NbAl3 in I4/mmm, D0₂₂, equal biaxial tensile strain within the (100) plane, zero stress along the plane normal
functional: RPBE
remark: past the first instability in r2SCAN
in-plane Cauchy stress (σ1 + σ2)/2 under 10% biaxial strain: 15.0 GPa
in-plane Cauchy stress (σ1 + σ2)/2 under 11% biaxial strain: 15.1 GPa
in-plane Cauchy stress (σ1 + σ2)/2 under 11.5% biaxial strain: 14.9 GPa
in-plane Cauchy stress (σ1 + σ2)/2 under 12% biaxial strain: 14.4 GPa

ordered Hf0.5Zr0.5O2 in Pc, O_i-O_i associate, polar orthorhombic phase, Hf and Zr in alternate (001) planes, charge +2, at a 3-fold site of O, C1 symmetry, local vibrational mode: the highest of 3, mainly a stretch of O-O
functional: r2SCAN
remark: its lab check passed, but had no case like this; the structure may be metastable in r2SCAN
harmonic wave-number shift on replacing ¹⁶O by ¹⁸O at a nearby O and at the O with the shortest nearest-neighbour distance of the defect's 3: -28.8 1/cm
harmonic ¹⁶O → ¹⁸O isotope shift for an O atom 1.46 Å from the defect O atom: -22.8 1/cm

Hf0.5Zr0.5O2 (polar orthorhombic Pca2₁) doped with Er on 6.25% of the cation sublattice and charge-balanced by vacancies on 1.56% of O sites, (111) film, -2% biaxial strain, one Hf15Zr15Er2O63 SQS, lowest-barrier unconstrained switching path found, 32 f.u.
functional: HSE06 on r2SCAN+rVV10 geometries
remark: not checked against measurements
polarization reversal barrier: 35.8 meV per formula unit

inward migration of fluorine at the Ni/Si-terminated (111) surface of NiSi, a, b, c labelled so that b < a < c, most weakly bound adatom of the F layer at 10.4 atoms per square nanometre (8 per cell), all other adatoms left adsorbed, from the lowest-energy site on the surface to the lowest-energy site no deeper than 2.15 Å
functional: RPBE + harmonic transition-state theory on rescaled rev-vdW-DF2 geometries and vibrations
remark: not checked against measurements; metastable, as a structure with a displaced host atom lies lower; the saddle leads to a state with another adatom moved
lg(k/s⁻¹) at 200 °C: -23.2
lg(k/s⁻¹) at 300 °C: -16.9
lg(k/s⁻¹) at 400 °C: -12.5

bare Ir(100) following oxygen adsorption, 6.8 × 10¹⁴ cm⁻² O added, 1.18 nm^2 surface supercell
functional: RPBE//r2SCAN+rVV10
remark: r2SCAN+rVV10 missed its lab check on level shifts
Φ: 6.03 eV
change in work function from the unmodified surface: 0.63 eV

short-circuited HfN(111)/Hf0.5Zr0.5O2(001)/HfN(111) capacitor with a polar Pca2_1 film and N-terminated electrodes, 8 cation planes thick, ordered alloy, rock-salt HfN strained to fit the film, abrupt single-domain model, polarization counted from cubic fluorite, at the interface that the polarization points toward
functional: r2SCAN+rVV10
remark: not checked against measurements; the electrode is strained by up to 5.3%; an electrode reconstructed; the film reconstructed here
areal density of Hf(film)–N(electrode) contacts: 2.5 per nm²
shortest Hf(film)–N(electrode) distance: 2.04 Å
mean interfacial bond length between film Hf and electrode N: 2.04 Å
areal density of Zr(film)–N(electrode) contacts: 2.5 per nm²
shortest Zr(film)–N(electrode) distance: 2.07 Å
mean interfacial bond length between film Zr and electrode N: 2.20 Å

first transition state in the aqueous cleavage of the Sn-N bond of SnF3-NHSn(OH)3 (a cluster model of the oxidised surface of a nitride of Sn) by HF with H3O⁺, 3 further explicit waters, etchant at 1 mol/L, its parts already together, a path on which the metal first binds the new group; at this point: Sn-F forms and 2 H transfers
functional: ωB97M-V/SMD//B3LYP-D4
Sn-N WBO (bond to leaving group): 0.52
partial charge on the central Sn from IAO population analysis: 2.11 e
partial charge on the leaving nitrogen from intrinsic atomic orbital analysis: -0.94 e

reaction Rh(acac)(cod)* → Rh(CH3C(O)CHC(CH2)O)(cod)* + H* on Rh(211) precovered with 5.6 CH3 per nm², 1.78 nm² cell, acac: acetylacetonate, cod: 1,5-cyclooctadiene
functional: rev-vdW-DF2
remark: this method missed its lab check on clean surfaces' barriers; the clean surface was searched harder than the layer; it binds differently on the clean surface
ΔΔE_TS (covered − clean, each vs. gas phase): 3.11 eV

ordered GeSe0.25S0.75 in P-1, point defect Ir_Ge, ordered alloy, Wyckoff position 2i with 2 S and 1 Se neighbors at an average distance of 2.48 Å
functional: DD-RSH-CAM
remark: spin-orbit coupling matters here, and is left out; less sure for a partly filled d or f shell; a charge may not be stable
(+1/0) defect level above the top of the valence band: 0.70 eV
(+1/0) defect level below the bottom of the conduction band: 0.87 eV
(0/-1) defect level above the top of the valence band: 0.81 eV
(0/-1) defect level below the bottom of the conduction band: 0.76 eV
(-1/-2) defect level above the top of the valence band: 1.23 eV
(-1/-2) defect level below the bottom of the conduction band: 0.34 eV

amorphous In-Zn oxide (In:Zn = 1:2), In atom (bonded to 6 O; 3.50 Å from the defect) at an O vacancy holding two H (charge 0; as two H on metals; the missing O was bonded to 1 In and 3 Zn; nearest metals Zn at 1.8 Å, In at 1.8 Å, Zn at 2.2 Å, Zn at 2.7 Å and In at 3.2 Å)
functional: r2SCAN
remark: such values missed their lab check, which had only other elements; a learned potential made the glass; the sign means little, as η is near 1
QCC C_Q for In-115: -106 MHz
EFG asymmetry parameter η: 0.91

CHOH on the (0001) surface of ruthenium precovered with 2.0 CH2CHCHCH2 species per nm², cell cross-section 1.02 nm^2
functional: optB88-vdW//rev-vdW-DF2
remark: the same calculation in rev-vdW-DF2 missed its lab check on clean surfaces; an adsorbed state may be short-lived
formation energy relative to CH4(g), H2O(g) and H2(g): 1.34 eV
adsorption energy difference from the bare surface (positive if weaker): 0.18 eV

quartz (SiO2) in P3221, Na_i-Mg_Si associate, charge 0, spin 1/2, about C1 symmetry, nucleus: Na with 6 O at 2.19 to 2.46 Å, part of the defect, 2.46 Å from the atom with the most spin
functional: r2SCAN on HSE06 geometries
remark: the isotropic part lacks core polarization
isotropic hyperfine constant A_iso of ²³Na: -2.57 MHz
b(²³Na) [A∥ = a + 2b]: 0.57 MHz